{"formula": "scheelite-type CaMoO4", "sg": "I41/a", "case": "(001) surface", "xc": "band alignment in G0W0 (on r2SCAN's bands)", "G0W0 ionization potential [eV]": 8.86, "depth of the G0W0 quasiparticle conduction band edge below the vacuum level [eV]": 3.19, "G₀W₀ band-edge margin for HER at pH 7 [eV]": 0.84, "E(O2/H2O) − E_VBM (G0W0, pH 7) [eV]": 3.60, "limiting overpotential available for splitting neutral water at the most stable facet from one-shot GW [eV]": 0.84}
{"formula": "Ca-Sc-Bi compound CaScBi", "sg": "#129", "xc": "r2SCAN", "mass density [g/cm3]": 5.66, "signed distance to the hull of all other phases (positive above) [meV/atom]": 39, "atomisation energy per atom [eV atom⁻¹]": 3.58, "DOS at E_F [per eV per atom]": 0.70}